Computed values

At the transition-state theory on HSE06-D3(BJ)//r2SCAN+rVV10 level, the reaction F* + MoCl5 → Cl* + MoFCl4 on a-SiO₂ with 4.1 F/nm² (surface cell area 1.45 nm², p = 10 Pa) (remark: r2SCAN+rVV10 missed its lab check on sticking probabilities; one patch of a glass that a learned potential made; the slab has a lower form) shows an Ea(from adsorbed state, 250 °C) in the Arrhenius rate law of 1.32 eV, a log10 of the first-order rate constant for reaction of the adsorbed species, in s⁻¹, at 250 °C of -0.8, a base-10 logarithm of the reverse rate coefficient in s⁻¹ at 250 °C of 7.4 and a log10 of the fraction of impinging molecules that react at 250 °C of -10.5. According to transition-state theory on rev-vdW-DF2//r2SCAN+rVV10, the reaction WCl5 → WCl4* + Cl* at a full inhibitor layer of aniline (bound by aniline → C6H6N* + ½ H2; 2.0 per nm²) on bare W(110) (1.48 nm² cell, gas at 10 Pa) (remark: not checked against measurements; from a constrained structure, not a true saddle; the inhibitors move aside, over an unknown barrier; with estimated vibrations) has an Ea(from adsorbed state, 400 °C) in the Arrhenius rate law of 0.63 eV, a log10 of the first-order rate constant for reaction of the adsorbed species, in s⁻¹, at 400 °C of 8.5, a base-10 logarithm of the reverse rate coefficient in s⁻¹ at 400 °C of 6.7 and a log10(forward TOF / s⁻¹) at 400 °C, without the back reaction of 4.0.